- Zr4CoP (P4/mcc): r²SCAN formation energy -0.62 eV/atom
- BaPtH4 (#71): r2SCAN+rVV10 formation energy -0.64 eV/atom
- Tl2Se (#157): r2SCAN+rVV10 formation energy -0.42 eV/atom [expt.: Tl2Se (phase not stated): formation enthalpy = -94.1 kJ/mol (298.15 K)]
- Sr2ScVO6 (#12): r²SCAN formation energy -3.25 eV/atom
- Ba2GaGe3 (P-6m2): r²SCAN formation energy -0.59 eV/atom
- Ra3SrBi2 (Immm): GGA-PBEsol formation energy -0.70 eV/atom
- SrGaGe (P3m1): GGA-PBEsol formation energy -0.57 eV/atom
- Ba8CaTe3O18 (P21/c): r²SCAN formation energy -2.53 eV/atom